LiIrBi2O6 (R3, #146) by r2SCAN-L => electronic density of states near the Fermi level (within about 0.4 eV) 0.469 states/eV per atom
La8RhGe5 (I-4, #82), N(i) (q = 0), pure-element reservoirs, 28-atom supercell by DFT (PBEsol) => formation enthalpy -1.82 eV
LaBS3 (P21/m) by SevenNet-0 (machine-learned potential) => formation enthalpy -1.32 eV atom⁻¹
TaPt (Pmma), (001) surface, 19.9 Å film by r2SCAN+SOC => surface energy 2.48 J/m2
TaTi3Mo5 (Cm, #8) by DFT (r2SCAN) => electronic density of states near the Fermi level (within about 0.4 eV) 1.049 states/eV per atom, excess enthalpy over a mechanical mixture of Fmmm Ti4Mo5 and Fmmm Ta4Mo5 2.644 meV atom⁻¹
δ-Pd2Al3, vanadium substitutional on Pd, 1/18 substitution by DFT (PBEsol) => substitutional energy 3.02 eV
Sr3Au3Al2 (P21/m), Ag substituting for Au (8-fold site), 1 in 12 by MS-PBEl => electronic density of states near the Fermi level (within about 0.4 eV) 0.575 states/eV per atom
SrCa5Mg4(110) surface (P4/mmm, #123), thickness t = 5.6 Å by DFT (PBEsol) => surface energy 0.56 J/m2
Ti3Nb3Al10 (Cmmm), neutral Ti vacancy (next to 8 Al and 4 Ti), 32-atom cell, from the pure elements by hybrid DFT (HSE06) (remark: doubtful: it includes the strain energy of another functional's geometry) => formation enthalpy 1.93 eV
BaCaAg2Zn2 (C2/m), Mg substituting for Ca, 1 in 4 by DFT (PBEsol) => substitutional energy 0.35 eV
W5Mo (C2/m), (110) surface, 9.0 Å film by PET-OMat-S (machine-learned potential) => surface energy 3.52 J/m2
NbGa(110) surface (I41/amd, #141), thickness t = 7.7 Å by hybrid DFT (HSE06) => electronic density of states near the Fermi level (within about 0.2 eV) 0.382 states/eV per atom